Computed values

Q: What does DFT-PBEsol give for CdVAlO4 (Imma)?
A: The net spin moment is 0.3 μB per atom.

Q: What does LMBJ give for trigonal AlSiP (P3m1, no. 156)?
A: The theoretical bandgap energy is 1.8 eV.